Calculated properties

crystal  symmetry  case  method  largest normal-mode wavenumber at the simulation cell's Brillouin-zone center [cm-1]
MnTe  Cmc21  +2.4% biaxial strain in the (100) plane  SevenNet-0+D3(BJ) (machine-learned potential)  182.5